Computed values

isolated slab with 6 metal-atom layers built from bulk P21/c Hf0.5Zr0.5O2 in the (-111) orientation, Hf and Zr in alternate planes, bare, 2 Sm on Hf sites and 1 O vacancy per 44 Å² cell, dopants in the second cation layer / PBEsol on r²SCAN+rVV10 geometries (remark: not checked against measurements; includes a move of the O vacancy to the surface) / Sm incorporation energy from bixbyite Sm2O3 with monoclinic HfO2 formed: 0.240 eV per Sm / change in vacuum-level offset upon doping (face nearer the dopants minus far face): -0.24 eV
a free-standing (001) film of 6 cation layers cut from monoclinic (P21/c) ZrO2, 2×1 cell, bare, doped with 2 Sm for Zr and 1 O vacancy per 54 Å² cell, dopants in the second cation layer / LDA on r²SCAN+rVV10 geometries (remark: not checked against measurements; includes a lasting rearrangement of the host) / Sm incorporation energy from bixbyite Sm2O3 with monoclinic ZrO2 formed: -0.271 eV per Sm / change in vacuum-level offset upon doping (face nearer the dopants minus far face): -0.47 eV